Computed values

Within r2SCAN+rVV10, a surface W atom (bonded to 2 O and 10 W, and to Cl of the adsorbate; 1.1 Å below the adsorbate-free surface's top heavy atom) beside reacted MoO2Cl2 (split into ClMoO2 (on W) and Cl (on W)) on W(110)-(2×1) with 0.5 ML of O in threefold hollow sites (0.88 nm⁻² coverage) (remark: other products may be lower) is found to have a shortest bond length W-O of 2.05 Å, a longest bond length W-O of 2.10 Å, a shortest bond length W-W of 2.70 Å, a longest bond length W-W of 3.23 Å and a bond length W-Cl (to the adsorbate) of 2.57 Å.